Crystal	Space group	Functional	Magnetic moment per atom [Bohr magnetons per atom]
H₂O₃Zr	P2₁/c, #14	PBE0	0.00
Ba2LuScH2O4	I4/mmm	r2SCAN	0.00
ordered W₀.₇₅Mo₀.₂₅	Cmcm, #63	r2SCAN	0.00
AgAlSe₄Sn	Imma, #74	HSE06	0.00
ordered CdSe₀.₂₅S₀.₇₅	Pmn2₁, #31	r2SCAN	0.00
Cd₂MgSe₃	Cmc2₁, #36	r2SCAN+rVV10	0.00
AlH3	Fd-3m	HSE06	0.00
Cd₂O₃	R3̄m, #166	r2SCAN	0.00
As₇CsIn₈Te₂	P4̄m2, #115	r2SCAN	0.00
Be₇C₂N₂	Fd3̄m, #227	r2SCAN	0.00
Mo₂O₁₁Sb₂	R32, #155	r2SCAN+rVV10	0.00
CGa₃Ta₂Zr₃	P6₃/mcm, #193	PBEsol	0.00
Mn4Nb2O9	P-3c1	r2SCAN+U	0.00
GaS₃Sc	C2/c, #15	r2SCAN	0.00
AlMnNaO₄	Pmmn, #59	r2SCAN	0.00
C₆Nb₅Ta	P6₃/mcm, #193	r2SCAN	0.00